Calculated properties

| compound | space group | theory | result |
|---|---|---|---|
| S2 Si1 | P4_2/nmc, No. 137 | the study of doping limits (r2SCAN+rVV10, against HSE06's band edges) | p-type Fermi-level pinning energy above the valence-band maximum -1.10 eV; n-type Fermi-level limit below EC -0.75 eV |
| Mg4CdS5 | P63/mmc | the study of doping limits (r2SCAN+rVV10, against HSE06's band edges) | p-type Fermi-level pinning energy above the valence-band maximum -0.08 eV; n-type Fermi-level limit below EC 1.26 eV |
| Be4TeO7 | P63mc | the study of doping limits (r2SCAN, against HSE06's band edges) | p-type Fermi-level pinning energy above the valence-band maximum 0.81 eV |
| WMo3Te8 | P63/mmc | the study of doping limits (r2SCAN+rVV10, against HSE06's band edges) | p-type Fermi-level pinning energy above the valence-band maximum -1.15 eV; n-type Fermi-level limit below EC -0.65 eV |